Calculated properties

Within HSE06, the complex formed by substitutional Sc on the Hf site and substitutional Zr on the Hf site in polar orthorhombic hafnium oxide (Pca2_1, #29) (charge 0, spin 1/2, about C1 symmetry, nucleus: O with 1 Sc at 2.16 Å and 2 Hf at 2.24 to 2.25 Å, with the most spin) (remark: the electron may be partly the host's own) is found to have a ¹⁷O Fermi contact term of -47.4 MHz, a ¹⁷O anisotropic HFCC A_aniso (A∥ = A_iso + 2A_aniso) of -123 MHz, a ¹⁷O quadrupolar coupling constant CQ of -14.0 MHz, a η_EFG of 0.06, a local spin population from Voronoi analysis of 0.823 electrons and a s-projected spin magnetization within the atom's PAW sphere of 0.012 electrons.
Within DD-PBE0 on HSE06 geometries, the complex formed by substitutional Hf on the Al site and substitutional Si on the Al site in sapphire (alumina) (charge +1, spin 1/2, about C3 symmetry, nucleus: O with 4 Al at 1.86 to 1.98 Å, 4.95 Å from the atom with the most spin, mean of 3 alike) (remark: this charge is never the stable one) is found to have a ¹⁷O Fermi contact term of -2.92 MHz, a ¹⁷O anisotropic HFCC A_aniso (A∥ = A_iso + 2A_aniso) of -0.70 MHz, a ¹⁷O quadrupolar coupling constant CQ of 2.95 MHz and a local spin population from Voronoi analysis of 0.004 electrons.
Within PBEsol on HSE06 geometries, the complex formed by substitutional N on the O site and substitutional Y on the Zr site in monoclinic zirconia (charge +1, spin 1/2, on the O site with 3 Zr at a mean 2.09 Å, about C1 symmetry, nucleus: O with 1 N at 1.38 Å and 3 Zr at 2.29 to 2.32 Å, 1.38 Å from the atom with the most spin) is found to have a ¹⁷O Fermi contact term of -6.18 MHz, a ¹⁷O anisotropic HFCC A_aniso (A∥ = A_iso + 2A_aniso) of -24.3 MHz, a ¹⁷O quadrupolar coupling constant CQ of -10.6 MHz and a local spin population from Voronoi analysis of 0.142 electrons.
Within HSE06, substitutional Mn on the Hf site in ordered Hf0.5Zr0.5O2 (Pc, #7) (polar orthorhombic phase, Hf and Zr in alternate (001) planes, charge -2, spin 5/2, about C1 symmetry, nucleus: O with 2 Zr at 2.07 to 2.20 Å, 1 Hf at 2.15 Å and 1 Mn at 2.34 Å, 2.34 Å from the atom with the most spin) is found to have a ¹⁷O Fermi contact term of -5.25 MHz, a ¹⁷O anisotropic HFCC A_aniso (A∥ = A_iso + 2A_aniso) of -1.06 MHz, a ¹⁷O quadrupolar coupling constant CQ of -1.57 MHz, a η_EFG of 0.70, a local spin population from Voronoi analysis of 0.034 electrons and a s-projected spin magnetization within the atom's PAW sphere of 0.003 electrons.
Within DD-PBE0 on HSE06 geometries, the complex formed by substitutional Be on the Ga site and substitutional Ti on the Ga site in beta-gallium oxide (charge +1, spin 1/2, on the Ga site with 4 O at a mean 1.84 Å and the Ga site with 6 O at a mean 2.00 Å, about Cs symmetry, nucleus: O with 1 Be at 1.92 Å and 2 Ga at 2.10 Å, with the most spin) is found to have a ¹⁷O Fermi contact term of -52.9 MHz, a ¹⁷O anisotropic HFCC A_aniso (A∥ = A_iso + 2A_aniso) of -134 MHz, a ¹⁷O quadrupolar coupling constant CQ of -14.4 MHz and a local spin population from Voronoi analysis of 0.921 electrons.
The complex formed by substitutional S on the O site and an O self-interstitial in alpha-quartz silica (P3_221, #154) (charge -1, spin 1/2, about C1 symmetry, nucleus: O with 2 Si at 1.59 to 1.77 Å, part of the defect, 2.4 Å from the atom with the most spin) was studied in DD-PBE0 on HSE06 geometries (remark: this charge is never the stable one), where its ¹⁷O Fermi contact term equals -47.9 MHz, its ¹⁷O anisotropic HFCC A_aniso (A∥ = A_iso + 2A_aniso) equals -30.4 MHz and its local spin population from Voronoi analysis equals 0.170 electrons.
F on O's site next to Y on Hf's site in HfSiO4 (I41/amd) (charge -1, spin 1/2, about Cs symmetry, nucleus: O with 1 Si at 1.63 Å and 2 Hf at 2.10 to 2.16 Å, 1.63 Å from the atom with the most spin) was studied in r2SCAN on HSE06 geometries (remark: this charge is never the stable one; in a test radical the isotropic part was over 25% off the all-electron value), where its ¹⁷O Fermi contact term equals -97.1 MHz and its ¹⁷O anisotropic HFCC A_aniso (A∥ = A_iso + 2A_aniso) equals -9.92 MHz.
The complex formed by substitutional N on the O site and substitutional N on the O site in magnesium oxide (Fm-3m, #225) (charge -1, spin 1/2, about D2h symmetry, nucleus: O with 6 Mg at 2.10 to 2.13 Å, 3.01 Å from the atom with the most spin, mean of 2 alike) was studied in HSE06, where its ¹⁷O Fermi contact term equals -6.63 MHz, its ¹⁷O anisotropic HFCC A_aniso (A∥ = A_iso + 2A_aniso) equals -3.37 MHz, its ¹⁷O quadrupolar coupling constant CQ equals -0.21 MHz, its η_EFG equals 0.06, its local spin population from Voronoi analysis equals 0.019 electrons and its s-projected spin magnetization within the atom's PAW sphere equals 0.001 electrons.
Substitutional Pt on the Ti site in rutile titanium dioxide (P4_2/mnm, #136) (charge +1, spin 1/2, about C1 symmetry, nucleus: O with 3 Ti at 1.93 to 1.99 Å, 2.76 Å from the atom with the most spin, mean of 2 alike) was studied in DD-PBE0 on HSE06 geometries, where its ¹⁷O Fermi contact term equals -2.65 MHz, its ¹⁷O anisotropic HFCC A_aniso (A∥ = A_iso + 2A_aniso) equals -3.08 MHz, its ¹⁷O quadrupolar coupling constant CQ equals 1.61 MHz and its local spin population from Voronoi analysis equals 0.017 electrons.